First-principles data

[HSE06-D3(BJ)//r2SCAN+rVV10] α-cristobalite SiO2(101) with 4.9 single silanols per nm², reaction O-BBr2* + H2O → O-BBr(OH)* + HBr (co-reactant's ligand exchange; following O-H* + BBr3 → O-BBr2* + HBr; the grafted B is bonded to one O of the surface), 1.63 nm² cell (remark: not checked against measurements): E(pre-reaction complex) − E(surface) − E(gas-phase reactant) = -1.14 eV, net energy change from isolated reactants to isolated products = -0.52 eV, reaction energy ΔE at the best site sampled, with reactants and products at infinite separation = -0.70 eV, reaction energy ΔE from non-interacting reactants to adsorbed products, desorption not included = -0.95 eV, energy cost of releasing the product molecule from the surface into the gas phase = 0.43 eV
[HSE06-D3(BJ)//r2SCAN+rVV10 with a ωB97M-V cluster correction] Si(100)-(2×1), with one Cl on each dimer atom, etch step Cl2(g) → Cl (held as an anion, near the surface but with no covalent bond to it) + Cl (on the site's own Si and its neighbour Si), with the surface's Si-Si (the named bond) parted (the first reaction of Cl2 near the Si-Si dimer bond of (*Si)2(*SiCl)SiCl; biaxially strained by -2%), 1.14 nm² cell (remark: not checked against measurements): E_ads = E(surface + reactant) − E(surface) − E(reactant) = -0.16 eV, energy of reaction (infinitely separated reactants to product) = 0.29 eV
[HSE06-D3(BJ)//r2SCAN+rVV10] Br/Ge(100)-(2×1) with Br-Ge-Ge-Br dimers, etch step (*Ge)GeBr3 + HBr(g) → *GeH + GeBr4(g) (HBr breaking the last Ge-Ge back bond; once the site has reacted with 2 HBr), 1.28 nm² supercell (remark: not checked against measurements; includes the strain of a crowded layer): E_ads = E(surface + reactant) − E(surface) − E(reactant) = -0.23 eV